{"compound": "low-density non-crystalline InGaZnO4 (mass density 4.75 g/cm³)", "system": "O atom (bonded to 2 In and 1 Ga; 2.42 Å from the defect) at an O vacancy (charge +2; the missing O was bonded to 2 In and 2 Zn; nearest metals Zn at 1.9 Å, Zn at 2.3 Å, In at 2.3 Å, In at 3.0 Å and Zn at 3.3 Å)", "method": "HSE06 on r2SCAN geometries", "remark": "such values missed their lab check; a learned potential made the glass; the structure isn't a minimum in HSE06; includes a lasting rearrangement of the glass", "¹⁷O quadrupolar coupling constant C_Q [MHz]": 5.34}